Computed values

Crystal; Symmetry; Case; Functional; Result
Nb3Mo3AgAl; Pmm2; -; DFT (PBEsol); density of electronic states g(E) within roughly 0.2 eV on either side of the Fermi level 1.054 states/eV per atom
Ru9Rh; P-6m2; (0001) biaxial strain, ε∥ = -3%, ε⊥ = 0; DFT (r2SCAN); "density of electronic states g(E) within roughly 0.2 eV on either side of the Fermi level 0.749 states/eV per atom; E(ε) − E(0) 67.83 meV per atom; mean in-plane stress (negative in compression) -28.88 GPa"